Computed values

At the PBEsol level, the B2 ZrRu(110) surface (space group Pm3̄m, No. 221) (9.1 Å film) shows a mean nearest-neighbor separation of 2.720 angstrom, a height difference between the highest and lowest nuclei in the film of 6.909 angstrom and a closest atom–atom distance of 2.639 angstrom.
At the PBEsol level, the neutral point defect Agᵢ in LaAg₂ (space group Fd3̄m, No. 227) (24-atom cell, Ag-rich) shows a formation enthalpy of 1.24 eV.
According to rev-vdW-DF2, a 2D form of 2H-WTe₂ (3 layers) has a conduction band minimum below the vacuum level of 3.92 eV.
According to EAM (force field), the (111) surface of Fe (space group Fm-3m) (15.7 Å film) has a surface energy σ of 2.16 J m⁻². Measurements on Fe (bcc, Im-3m) find a mean surface energy of 2.1 J/m².